DFT results

compound	space group	system	functional	remark	result
layered hexagonal AlN, held flat, with Zr substituted on 6.25% of cation sites and 2.08% of cation sites left vacant for charge compensation	-	no applied stress, one SQS realization with cell contents Al44Zr3N48	r2SCAN+rVV10	-	volume per cation site 20.01 Å³; c/a ratio 1.258
an isolated pair of neutral Sb and Cs atoms	-	lowest electronic state found, relative to the separate atoms	scalar-relativistic r2SCAN	not checked against measurements	interaction energy (1.4 Å apart) 73.25 eV; interaction energy (1.5 Å apart) 51.66 eV; interaction energy (1.6 Å apart) 36.31 eV; interaction energy (1.8 Å apart) 17.59 eV; interaction energy (2 Å apart) 8.262 eV; interaction energy (2.2 Å apart) 3.714 eV
CO/α-cristobalite SiO2(101), single-silanol density 4.9 nm⁻²	-	adsorbed without dissociation, 0.61/nm²	RPBE-D3//r2SCAN+rVV10	the same calculation in r2SCAN+rVV10 missed its lab check	adsorption energy (negative if bound) -0.18 eV
additional cobalt atom in the amorphous GeSe2 matrix	-	charge state q = 0, lowest-energy site per supercell, averaged over supercells	HSE06 on r2SCAN geometries	not checked against measurements; a learned potential made the glass; the guest binds to a flaw of the glass in some cells; this method may prefer other sites	solution energy (against a free Co atom) -4.07 eV
clean (10-10) surface of wurtzite ZnO	-	N atom (in C2H6N; bonded to 2 C, and to 2 Zn of the surface) of the adsorbed product of the step SiMe3(NMe2) → SiMe3* + NMe2*, 0.75 nm⁻² coverage	r2SCAN on r2SCAN+rVV10 geometries	the product may have lower forms	Bader charge of N (ground state) -1.20 e; Bader charge of N (with the core hole, counting its charge) -1.18 e; adsorbate's gain of Bader electrons with the core hole (which overstates the charge transfer) 0.38
amorphous SiO2 on amorphous InGaZnO4	-	mean line of the regular O atoms inside the amorphous SiO2 in a stack	r2SCAN ΔSCF on HSE06 geometries	one small model of the interface; includes this model's interface dipole	core-level O 1s binding energy (from the valence band maximum of amorphous InGaZnO4, calibrated to one measured line) 530.29 eV
the reaction SiF3* → SiF2* + F* on Mo(321)	-	-	rev-vdW-DF2	this method missed its lab check	activation barrier from the adsorbed reactant 0.23 eV
gas-phase reaction Co(acac)3 + H2O → Co(OH)(acac)2 + Hacac	-	acac: acetylacetonato	transition-state theory on PBE0-D3(BJ)//ωB97M-V	not checked against measurements; the products need a change of spin; the barrier from the reactants' complex may be much higher	log10 of the rate per molecule in s⁻¹ under 100 Pa of the co-reactant (200 °C) -9.7; log10 of the rate per molecule in s⁻¹ under 100 Pa of the co-reactant (300 °C) -7.5; log10 of the rate per molecule in s⁻¹ under 100 Pa of the co-reactant (400 °C) -5.9
tetragonal Ag2CaGe2	I4/mmm	-	r2SCAN + spin-orbit coupling	not checked against measurements	electron-phonon coupling constant λ 0.301; transport electron-phonon coupling constant λ_tr (along a) 0.302; transport electron-phonon coupling constant λ_tr (along c) 0.285; logarithmic average phonon energy ω_log 12.8 meV
gaseous PH2(NH2)	-	name: aminophosphine	binary-encounter-Bethe (BEB) theory on Hartree-Fock orbitals with an ωB97M-V threshold	not checked against measurements	electron-impact ionization rate coefficient (Maxwellian electrons, kT = 2 eV) 2.3e-16 m³/s; electron-impact ionization rate coefficient (Maxwellian electrons, kT = 3 eV) 1.8e-15 m³/s; electron-impact ionization rate coefficient (Maxwellian electrons, kT = 5 eV) 1.1e-14 m³/s; electron-impact ionization rate coefficient (Maxwellian electrons, kT = 10 eV) 5.1e-14 m³/s
the gas-phase reaction SiCl3(NSi2H6) → SiCl3 + NSi2H6	-	NSi2H6: disilylamido	a collision-limit estimate on r2SCAN-D4//PBE0-D3(BJ)	not checked against measurements	log10 of an upper bound on the high-pressure rate constant in s⁻¹ (200 °C) -28.6; log10 of an upper bound on the high-pressure rate constant in s⁻¹ (300 °C) -20.1; log10 of an upper bound on the high-pressure rate constant in s⁻¹ (400 °C) -14.2
tetragonal O4SiZr	I41/amd	Y(Zr), μ_i = μ_i(pure element) for every species	r2SCAN with HSE06 band edges	not checked against measurements	formation energy with Fermi level in mid gap 0.42 eV; most stable charge with Fermi level in mid gap -1 e
gas-phase dissociative electron attachment e⁻ + InH2(SiMe3) → InH2⁻ + SiMe3	-	-	r2SCAN-D4//ωB97X-D3(BJ)	not checked against measurements	thermochemical threshold energy at 0 K 1.14 eV
N at the asymmetric grain boundary (Σ75, 52.2°, (3 -4 0)/(2 -11 10)) in face-centered cubic Cu	-	lowest-energy solute arrangement identified, 8.34 per nm²	PBEsol + Landauer transport	the same calculation in r2SCAN missed its lab check on pure metals' clean boundaries; the solute changed the boundary's structure; a lower structure may exist	specific resistance added to the clean boundary's 0.842 fΩ m²; specific resistance 1.04 fΩ m²; mean electron reflection probability 54.8 %; Landauer conductance per area 0.5283 ×10¹⁵ S/m²
gas-phase reaction IrF6 → IrF5 + F	-	-	a collision-limit estimate on ωB97M(2)//PBE0-D3(BJ) with Lindemann falloff	not checked against measurements	log10 of an upper bound on the rate constant in s⁻¹ (300 °C, in 100 Pa of N2) -8.3
gaseous GeH3I	-	name: iodogermane	ωB97X-D3(BJ)	-	Hirshfeld charge on the Ge atom 0.26 e; Hirshfeld charge on each H atom -0.05 e; Hirshfeld charge on the I atom -0.12 e
C substituting for one Ni atom at a depth of 0.2 Å in Al/Ni-terminated NiAl(110)	-	structural relaxation displaces carbon from the site	r2SCAN+rVV10 on rescaled rev-vdW-DF2 geometries	the same calculation in rev-vdW-DF2 missed its lab check on pure metals	substitution energy (C taken from gaseous CH4 minus 2 H2, Ni returned to ferromagnetic solid Ni) 3.86 eV; segregation energy (from the like site 4.2 Å deep, negative if this site is favored) -1.12 eV
CuAu-ordered Ga0.5Al0.5As	P-4m2	Mg(i), ordered alloy	r2SCAN meta-GGA	the guest may have taken a host atom's site	distance from the Mg atom to its nearest neighbour, As (charge 0) 2.45 Å
BN	F-43m	Si on B's site next to a vacancy of N, charge +2, atom: Si with 3 N at 1.74 Å, part of the defect	HSE06 ΔSCF on r2SCAN geometries	such values missed their lab check; the frozen core may make Si's shifts 10 to 20% too large	core-level Si 2p binding-energy shift (relative to Si on B's site at charge +1) 0.12 eV
OH- and H-passivated Si(100)-2×1 (one of each per dimer, OH lining one side of the row and H the other)	-	Zr atom (in C8H25N4Zr; bonded to 4 N, and to O of the surface) of reacted Zr(NMe2)4 (turned into C8H25N4Zr (with H from the slab, on O)), 0.85 nm⁻² coverage	HSE06 ΔSCF on r2SCAN+rVV10 geometries	its lab check passed, but had no case like this; its calibration, in a metal, may not carry over; other products may be lower; less sure, as electrons probably drifted into a level that the hole pulls down; less sure for a transition metal in a compound	core-level Zr 3d5/2 binding energy (from the vacuum level of the adsorbate-free surface, calibrated to one measured line) 185.12 eV
gas-phase reaction MoOI3 → MoOI2 + I	-	-	a collision-limit estimate on r2SCAN-D4//PBE0-D3(BJ) with Lindemann falloff	not checked against measurements	log10 of an upper bound on the rate constant in s⁻¹ (300 °C, in 100 Pa of N2) -5.7
aqueous Si–N bond cleavage by HF2⁻ at a Si(OH)-NH corner site of the Si4(NH)6 cage model of silicon nitride (other corners H-terminated)	-	3 additional explicit water molecules, 1 M etchant, direct pathway without adduct formation	ωB97M-V/C-PCM//B3LYP-D4	this method missed its lab check; ωB97M-V's Si-N barriers are far below those from measured etch rates	Gibbs energy barrier at 25 °C (largest rise from the reactants or any minimum reached first) 57.8 kJ/mol; log10 of the Eyring rate per bond in s⁻¹ (25 °C, 1 mol/L of etchant) 2.7
the reaction O2* → 2 O* on Rh(111) precovered with 6.0 O per nm²	-	1.01 nm² cell	r2SCAN+rVV10//rev-vdW-DF2	not checked against measurements; the slab's lower magnetic state isn't used	reaction energy (each species adsorbed separately) -2.17 eV
aqueous cleavage of the In-O bond of In(OH)2(H2O)-OIn(OH)2(H2O) (a cluster model of In2O3) by oxalic acid	-	3 additional explicit waters, etchant concentration 1 mol/L, via initial coordination of the entering group to the metal	r2SCAN-D4/SMD//B3LYP-D4	this method missed its lab check; includes the metal's uptake of water; the metal may hold too few waters; forms with a further bridge, which can be much lower, were left out	Gibbs energy of the reactant complex relative to the separated reactants (25 °C) -91.5 kJ/mol; Gibbs energy of the first transition state relative to the separated reactants (In-O forms, 25 °C) -52.8 kJ/mol; Gibbs energy of the first intermediate relative to the separated reactants (with the bond whole and a new group other than water on the metal, 25 °C) -124.5 kJ/mol; Gibbs energy of the second transition state relative to the separated reactants (In-O forms, 25 °C) -96.0 kJ/mol; Gibbs energy of the second intermediate relative to the separated reactants (with the bond whole and a new group other than water on the metal, 25 °C) -148.7 kJ/mol; Gibbs energy of the product complex relative to the separated reactants (25 °C) -106.2 kJ/mol
gaseous Cr(OH)2	-	name: dihydroxochromium	binary-encounter-Bethe (BEB) theory on Hartree-Fock orbitals with an ωB97M-V threshold	not checked against measurements; Hartree-Fock's electronic state may differ from DFT's	electron-impact ionization rate coefficient (Maxwellian electrons, kT = 2 eV) 1.3e-16 m³/s; electron-impact ionization rate coefficient (Maxwellian electrons, kT = 3 eV) 1.1e-15 m³/s; electron-impact ionization rate coefficient (Maxwellian electrons, kT = 5 eV) 7.6e-15 m³/s; electron-impact ionization rate coefficient (Maxwellian electrons, kT = 10 eV) 4.2e-14 m³/s
α-Al2O3	-	H(O), charge state -1, off-site H (interstitial–vacancy-like), free-carrier scattering neglected, directionally averaged	PBEsol (partly with r2SCAN force constants) + T-matrix and Boltzmann transport	the same calculation in r2SCAN missed its lab check on dopants that give free carriers; the defect's scattering is probably a little low	lattice thermal conductivity at 300 K (1e17 defects/cm³) 36.4 W/(m K); lattice thermal conductivity at 300 K (1e18 defects/cm³) 36.3 W/(m K); lattice thermal conductivity at 300 K (1e19 defects/cm³) 35.1 W/(m K); lattice thermal conductivity at 300 K (1e20 defects/cm³) 28.0 W/(m K); lattice thermal conductivity at 300 K (1e21 defects/cm³) 14.1 W/(m K)
2L WS2 (3R, AbA/BcB)	-	biaxial strain ε = +1%, site order: bottom to top, uppercase = anion	r2SCAN+rVV10	not checked against measurements	valence band maximum relative to the vacuum above (at Γ) -5.485 eV; share of the valence band maximum on layer 1 from the bottom 46 %; share of the valence band maximum on layer 2 from the bottom 54 %; conduction band minimum relative to the vacuum above (at K) -4.231 eV; share of the conduction band minimum on layer 1 from the bottom 100 %; share of the conduction band minimum on layer 2 from the bottom 0.00 %
reaction Ru(dmbd)(CO)3* → Ru(dmbd)(CO)2* + CO* on Al-terminated RuAl(100)	-	dmbd: 2,3-dimethylbutadiene	r2SCAN+rVV10//rev-vdW-DF2	this method puts whole depositions too far uphill	reaction energy (each species adsorbed separately) -1.07 eV
t-HfO2 (P42/nmc) with 6.25% N on the anion sites and 3.12% compensating O vacancies (per O site)	-	no applied stress or strain, modeled with a Hf32O58N4 cell	HSE06 hybrid DFT	not checked against measurements; the tetragonal cell is distorted, and is tetragonal only on average	computed band gap (counting any defect levels) 5.28 eV
gaseous Hf(O)H	-	name: hydridooxohafnium	ωB97X-D3(BJ)	-	Hirshfeld charge on the Hf atom 0.67 e; Hirshfeld charge on the O atom -0.49 e; Hirshfeld charge on the H atom -0.18 e; Hirshfeld spin population on the Hf atom 0.96; Hirshfeld spin population on the O atom 0.00; Hirshfeld spin population on the H atom 0.04
elementary step MoOBr3* → MoOBr2* + Br* on β-Mo2N(001) (Mo/N termination)	-	-	harmonic transition-state theory on r2SCAN+rVV10//rev-vdW-DF2	the same calculation in rev-vdW-DF2 missed its lab check on barriers	log10 of the forward rate constant in s⁻¹ (200 °C) 10.6; log10 of the forward rate constant in s⁻¹ (300 °C) 11.0; log10 of the forward rate constant in s⁻¹ (400 °C) 11.3; log10 of the backward rate constant in s⁻¹ (300 °C, per site at unit coverages) 11.5
Ga2O3 with an amorphous structure	-	Ga atom (bonded to 5 O at 1.85 to 2.24 Å), sample 3, generated by quenching, no defect introduced	HSE06 on r2SCAN geometries	such values missed their lab check; a learned potential made the glass; the sign means little, as η is near 1	quadrupole coupling C_Q of ⁷¹Ga -16.5 MHz